Simulation summary

Crystal & Symmetry & Case & Theory & Remark & Result \\
\hline
nickel monoaluminide & Pm$\bar{3}$m & potassium diffusion by exchange with a vacancy, on the Ni sublattice, in a pair with one Ni vacancy & r2SCAN & - & QTAIM (Bader) net atomic charge of K at the saddle point 0.39 e; local magnetic moment on K in the transition state 0 μ_B; V$_{rel}$ (saddle point) 23.7 Å^3; minimum K-Al distance at the transition state 2.61 Å; minimum K-Ni distance at the transition state 2.93 Å \\
amorphous Ti$_{42}$Si$_8$N$_{50}$ with one Ti atom replaced by K & - & site average & r2SCAN & a learned potential made the glass & q$_{Bader}$(K) 0.70 e; atomic volume of K from Bader analysis 14.5 Å^3; on-site magnetic moment of K 0 μ_B; NN distance around K 2.45 Å \\
K on Ta's site in amorphous Ta50Si20N30 & - & mean over sites & r2SCAN & a learned potential made the glass & q$_{Bader}$(K) 0.58 e; atomic volume of K from Bader analysis 13.6 Å^3; on-site magnetic moment of K 0 μ_B; NN distance around K 2.43 Å \\
WC & P-6m2 & K migration by the vacancy mechanism, on W's site, paired with a vacancy of W & r2SCAN & - & QTAIM (Bader) net atomic charge of K at the saddle point 0.56 e; local magnetic moment on K in the transition state 0 μ_B; V$_{rel}$ (saddle point) 9.0 Å^3; minimum K-C distance at the transition state 2.39 Å; minimum K-W distance at the transition state 2.75 Å \\